Calculated properties

Pb₂TiSnO₆ (Pmm2), +0.5% (010) biaxial strain; PBE; distance from O to its farthest first-shell neighbor 2.267 angstrom; strain perpendicular to the (010) plane -0.354 %
WRuO₄ (Cmmm), -1.5% (100) biaxial strain; PBEsol; distance from O to its farthest first-shell neighbor 2.009 angstrom; strain perpendicular to the (100) plane 0.558 %
Al2O3 (Pna21); PBE; distance from O to its farthest first-shell neighbor 2.273 angstrom
M'-GdTaO₄, +2% (001) biaxial strain; PBEsol; distance from O to its farthest first-shell neighbor 1.999 angstrom; strain perpendicular to the (001) plane -1.383 %